We ran DFT-PBEsol on Ca3STe2 in I4/mmm and found that its bulk modulus K is 44 GPa.
When Zr2MgIn in Pmmm is calculated with DFT-HSE06, the bulk modulus K is 87 GPa.